First-principles data

Ag2SbSe2S [Cmc2_1, #36] by r2SCAN+rVV10 -> resistivity times mean free path along worst axis 33.7 ×10⁻¹⁶ Ω m²
MgAg2Ga [P4/mmm, #123] by r²SCAN -> resistivity times mean free path along worst axis 9.54 ×10⁻¹⁶ Ω m²
ScRh4In3 [I4/mmm] by r²SCAN -> resistivity times mean free path along worst axis 31.7 ×10⁻¹⁶ Ω m²
La2CuMnSe5 [Cmc2_1, #36] by r²SCAN -> resistivity times mean free path along worst axis 118 ×10⁻¹⁶ Ω m², spin polarisation of current 77 %
Ca2RhPd3Sn4 [P-4m2, #115] by r²SCAN -> resistivity times mean free path along worst axis 59.6 ×10⁻¹⁶ Ω m²
MgSi [P2_1/m, #11] by r²SCAN -> resistivity times mean free path along worst axis 31.6 ×10⁻¹⁶ Ω m²
La2Zn3Ga4Sn [P-4m2] by r²SCAN -> resistivity times mean free path along worst axis 61.4 ×10⁻¹⁶ Ω m²
Pd4PtCu5 [P4/mmm, #123] by r²SCAN -> resistivity times mean free path along worst axis 11.2 ×10⁻¹⁶ Ω m²
CaMg8Cu4 [I4/mmm, #139] by r²SCAN -> resistivity times mean free path along worst axis 13.7 ×10⁻¹⁶ Ω m²
Ca2Cu2Ga3 [C2/m, #12] by r²SCAN -> resistivity times mean free path along worst axis 24.1 ×10⁻¹⁶ Ω m²
Pd8B2As [C2/m] by r²SCAN -> resistivity times mean free path along worst axis 17.9 ×10⁻¹⁶ Ω m²
Co2NiRh3 [Cmmm, #65] by r²SCAN -> resistivity times mean free path along worst axis 8.28 ×10⁻¹⁶ Ω m², spin polarisation of current 33 %
Ta11Ga4 [P2/m, #10] by r²SCAN -> resistivity times mean free path along worst axis 35.5 ×10⁻¹⁶ Ω m²
Sc3HfZr2N6 [C2/m, #12] by r²SCAN -> resistivity times mean free path along worst axis 11.4 ×10⁻¹⁶ Ω m²
Ba2AgGa3 [Fmmm, #69] by r²SCAN -> resistivity times mean free path along worst axis 74.8 ×10⁻¹⁶ Ω m²
δ′-NbN [P63/mmc] by r²SCAN -> resistivity times mean free path along worst axis 28.7 ×10⁻¹⁶ Ω m²
NdPtSn [P-62m, #189] by r²SCAN -> resistivity times mean free path along worst axis 54.7 ×10⁻¹⁶ Ω m²
LaHfGe3 [P6_3/mmc, #194] by r²SCAN -> resistivity times mean free path along worst axis 32.1 ×10⁻¹⁶ Ω m²
YAg2Zn [Cmcm] by r²SCAN -> resistivity times mean free path along worst axis 13.7 ×10⁻¹⁶ Ω m²
Sr2PdPt4As3 [P-4m2, #115] by r²SCAN -> resistivity times mean free path along worst axis 28.2 ×10⁻¹⁶ Ω m²
La3PtAu2 [Immm, #71] by r²SCAN -> resistivity times mean free path along worst axis 21.5 ×10⁻¹⁶ Ω m²
GaSiTe4 [I-4, #82] by r2SCAN+rVV10 -> resistivity times mean free path along worst axis 24.2 ×10⁻¹⁶ Ω m²
MgRhSi2 [Cmcm, #63] by r²SCAN -> resistivity times mean free path along worst axis 22.4 ×10⁻¹⁶ Ω m²
Ca2MnIr4Si3 [P-4m2, #115] by r²SCAN -> resistivity times mean free path along worst axis 29.8 ×10⁻¹⁶ Ω m²
Sc5In2 [R-3m, #166] by r²SCAN -> resistivity times mean free path along worst axis 45.5 ×10⁻¹⁶ Ω m², spin polarisation of current -15 %
Ca2ZnIn3 [Pmm2, #25] by r²SCAN -> resistivity times mean free path along worst axis 27.3 ×10⁻¹⁶ Ω m²
Mg6Ir2Au [P-3m1, #164] by r²SCAN -> resistivity times mean free path along worst axis 16.6 ×10⁻¹⁶ Ω m²
Ca2Zn [I4/mcm, #140] by r²SCAN -> resistivity times mean free path along worst axis 15.0 ×10⁻¹⁶ Ω m²
Cr2Co3Ni3 [Pmmm, #47] by r²SCAN -> resistivity times mean free path along worst axis 13.9 ×10⁻¹⁶ Ω m², spin polarisation of current 36 %
ZrNb2Co [P2_1/m, #11] by r²SCAN -> resistivity times mean free path along worst axis 21.8 ×10⁻¹⁶ Ω m²
TiZn4 [Imma, #74] by r²SCAN -> resistivity times mean free path along worst axis 18.4 ×10⁻¹⁶ Ω m²
ZrPd6Pt5 [Immm, #71] by r²SCAN -> resistivity times mean free path along worst axis 16.0 ×10⁻¹⁶ Ω m²